Formula & Symmetry & System & Functional & Result \\
\hline
tetragonal Ga$_2$AlP$_3$ & I$\bar{4}$m2 & ε$_{biax}$ = +1.5% in the (001) plane, all other strains zero & PET-OMat-S (machine-learned potential) & energy relative to the unstrained cell 5.023 meV/atom; mean in-plane stress, positive in tension 2.495 GPa \\
triclinic GaAlTeSSe & P1 & - & MACE-MPA-0 (machine-learned potential) & shear modulus (Hill average) 19.12 GPa; Young's modulus (Hill average) 47.95 GPa; highest zone-centre vibration of the computed cell 441.2 cm⁻¹; energy of mixing from GaAlS2Se and GaAlTe2Se in the Cm structure 16.20 meV/atom; Poisson's ratio (Hill average) 0.254; longitudinal speed of sound in a polycrystal 3.757 km/s \\
orthorhombic Cs$_2$AgSb & Cmcm & - & HSE06 & highest zone-centre vibration of the computed cell 181.5 cm⁻¹ \\
orthorhombic ZrNb$_2$Mn & Immm & - & LDA & theoretical band gap 0.00 eV \\